tetragonal RhNi3Cu4 (I4/mmm), under 20 GPa by PBEsol -> volume 10.4 Å³/atom
monoclinic HfZr2VN4 (Cm), uniaxially strained by -1.5% along [100] by PBEsol -> volume 10.8 Å³/atom